{"compound": "Ti3Co2PdSi3", "space_group": "Amm2", "method": "MS2", "mean density of states in a window of roughly ±0.2 eV centred on EF [states/eV per atom]": 0.706}
{"compound": "Ag2 Cu1 Rb1 Se2", "space_group": "C2/m", "method": "r2SCAN+D3(BJ)-ATM", "V/N [Å3/atom]": 29}
{"compound": "chalcopyrite AgGaS2", "space_group": "I-42d", "system": "+3.6% biaxial strain in the (100) plane, other dimensions held", "method": "r2SCAN0", "computed E_gap [eV]": 3.0, "expt.": "unstrained AgGaS2 (chalcopyrite, I-42d): band gap = 2.64 eV"}
{"compound": "Co1 Ta7", "space_group": "Pm3̄", "method": "SevenNet-0 (machine-learned potential)", "Hill-averaged shear modulus GH [GPa]": 45.97, "polycrystalline Young's modulus (Hill) [GPa]": 128.3, "c11 [GPa]": 282.6, "c12 [GPa]": 166.9, "c44 [GPa]": 39.41, "Hill-averaged Poisson ratio": 0.396}
{"compound": "Al2 Co1 Mn1 Pt2 Ti2", "space_group": "P4̄m2", "method": "HSE", "mean density of states in a window of roughly ±0.2 eV centred on EF [states/eV per atom]": 0.064, "spin polarisation near the Fermi level [%]": 82.41, "largest atomic spin magnetic moment [μB]": 1.854}
{"compound": "Ga2 Ge1 Ni12 Ta1", "space_group": "I4/mmm", "method": "r²SCAN", "V/N [Å3/atom]": 11}
{"compound": "HfTi7O16", "space_group": "P1", "method": "GGA-PBEsol", "V/N [Å3/atom]": 11}
{"compound": "ZnO", "space_group": "P3m1", "system": "+3.6% biaxial strain in the (0001) plane, other dimensions held", "method": "HSE", "computed E_gap [eV]": 2.3, "expt.": "unstrained ZnO (P63mc): band gap = 3.3 eV (298 K)"}
{"compound": "HfTaSnSe6", "space_group": "P3m1", "method": "HSE06+D3(BJ)", "mean density of states in a window of roughly ±0.2 eV centred on EF [states/eV per atom]": 0.147}
{"compound": "Mg1 Pt8", "space_group": "I4/mmm", "method": "GGA-PBEsol", "E_f [eV/atom]": -0.3}
{"compound": "Ag1 In2 Li1 Te4", "space_group": "P1", "method": "PET-OMat-S+D3(BJ) (machine-learned potential)", "shear sound speed (polycrystalline) [km s⁻¹]": 1.374, "θD^el [K]": 143.9}
{"compound": "In6AlGaPtO8", "space_group": "F-43m", "method": "MACE-MPA-0 (machine-learned potential)", "V/N [Å3/atom]": 15}
{"compound": "Cu1 Ni2 Sn1", "space_group": "P4/mmm", "method": "PET-OMat-S (machine-learned potential)", "E_f [eV/atom]": -0.1}
{"compound": "Co4Cu3", "space_group": "I4/mmm", "system": "on the lattice of Co4Pt3", "method": "r²SCAN", "average nearest-neighbor distance [Å]": 2.569, "mean Cu-site bond distance (CN = 12) [Å]": 2.656}
{"compound": "magnesium acetylide (MgC₂)", "space_group": "P4₂/mnm", "system": "biaxially strained by -1.5% in the (100) plane", "method": "PET-OMat-S (machine-learned potential)", "strain energy [meV/atom]": 1.059, "mean in-plane stress (negative in compression) [GPa]": -0.882}
{"compound": "Pb7 Se3 Te4", "space_group": "R3̄m", "system": "R3̄m atomic arrangement with 29% mixed pairs", "method": "GGA-PBEsol", "E_f [eV/atom]": -0.4}